DFT results

| Formula | Symmetry | System | Theory | Result | experimental value |
|---|---|---|---|---|---|
| LiPd$_2$Cd | #225 | - | r²SCAN | volume 15.4 Å³ per atom | - |
| Ca$_2$MgTl | #225 | - | r²SCAN | net spin moment 0.00 μB/atom | - |
| BiCuOSe | #129 | - | r²SCAN+rVV10 | mass density 8.95 g/cm³; E$_{coh}$ per atom 3.82 eV atom⁻¹ | density 8.9 g/cm³ (ZrCuSiAs type, 298 K, theoretical density from lattice parameters) |
| TaNi$_6$Al | #194 | ISPIN = 1 | r²SCAN+rVV10 | mass density 10.25 g/cm³; E$_{coh}$ per atom 5.60 eV atom⁻¹; DOS at the Fermi level 0.152 per eV per atom | - |
| Ba3In2P4 | Pnnm | - | r²SCAN | net spin moment 0.00 μB/atom | - |
| Ca2PbS3 | Immm | - | r²SCAN | volume 24.4 Å³ per atom | - |
| LiVO$_2$ | #186 | - | r²SCAN | ΔH$_f$ -2.51 eV atom⁻¹ | - |
| KN$_3$ | #152 | - | PBE0 | computed direct band gap 6.89 eV; mass density 1.92 g/cm³ | KN3 (I4/mcm): density 2.038 g/cm³ |
| Ti$_2$B$_2$C | #194 | - | r²SCAN | ΔH$_f$ -1.05 eV atom⁻¹ | - |
| La$_3$Tl | #221 | - | r²SCAN | ΔH$_f$ -0.32 eV atom⁻¹ | - |
| NbMo$_2$Co$_2$B$_5$ | #63 | - | r²SCAN | net spin moment 0.00 μB/atom | - |
| NaHSO$_4$ | #1 | - | r²SCAN | electronic dielectric permittivity ε$_{el}$ (r2SCAN meta-GGA) 2.27 | - |
| Na$_5$Sm$_2$NbO$_8$ | #10 | - | HSE | ΔH$_f$ -2.49 eV atom⁻¹ | - |
| NaVMoO$_6$ | #8 | - | r²SCAN+rVV10 | net spin moment 0.00 μB/atom | - |
| CsBiF$_4$ | #194 | - | HSE | ΔH$_f$ -2.58 eV atom⁻¹ | - |
| AgAuGa$_2$O$_4$ | #166 | - | HSE | volume 12.0 Å³ per atom | - |